{"compound": "AgMnSi", "space_group": "P4/nmm, No. 129", "method": "PBEsol", "magnetic moment [μB/atom]": 0.66}
{"compound": "Fe₂NiZnC", "space_group": "P4/mmm, No. 123", "system": "parallel spins", "method": "PBEsol", "magnetic moment [μB/atom]": 0.54}
{"compound": "Al₂CrTeO₈", "space_group": "Cmmm, No. 65", "method": "HSE06", "magnetic moment [μB/atom]": 0.17}
{"compound": "ThCr2Si2-type NpCo₂Si₂", "method": "r²SCAN", "remark": "not the ground state", "magnetic moment [μB/atom]": 0.79}
{"compound": "NaRhF6", "space_group": "R-3", "method": "PBEsol", "magnetic moment [μB/atom]": 0.25}
{"compound": "V₄Pd₄AgAu₃", "space_group": "C2, No. 5", "system": "-0.5% isotropic strain within the (001) plane", "method": "r²SCAN", "magnetic moment [μB/atom]": 0.55}
{"compound": "C₁₄H₈CuN₆O₂", "space_group": "P1̄, No. 2", "system": "pressure: 3 GPa", "method": "PBEsol+D3(BJ)", "magnetic moment [μB/atom]": 0.03}
{"compound": "Mn₂FeGa₃", "space_group": "P4/mmm, No. 123", "method": "PBEsol", "magnetic moment [μB/atom]": 0.34}
{"compound": "OsReO₆", "system": "2D sheet", "method": "PBEsol", "magnetic moment [μB/atom]": 0.13}
{"compound": "Co₂NiAl", "space_group": "P4/mmm, No. 123", "method": "PBEsol", "magnetic moment [μB/atom]": 0.70}
{"compound": "CrPt4Ni3", "space_group": "I4/mmm", "system": "-3.6% uniaxial strain along [001], other dimensions held", "method": "TM", "magnetic moment [μB/atom]": 0.53}
{"compound": "Sm₄SbSe₃", "space_group": "I4/mmm, No. 139", "system": "-2% isotropic strain within the (001) plane", "method": "HSE06", "remark": "doubtful: the cells may be in different spin or electronic states, so their differences needn't come from the stated change", "magnetic moment [μB/atom]": 2.88}